Formula, Method, Remark, Thermodynamic energy threshold E_thr at 0 K [eV]
gas-phase electron-impact dissociative ionization e + OsO3F → OsO3⁺ + F + 2e, B2GP-PLYP-D3(BJ)//ωB97X-D3(BJ), not checked against measurements; spin-contaminated, 13.85
gas-phase dissociative electron attachment e⁻ + In(CH2tBu)Cl2 → InCl2⁻ + CH2tBu, B2GP-PLYP-D3(BJ)//ωB97X-D3(BJ), not checked against measurements, -0.69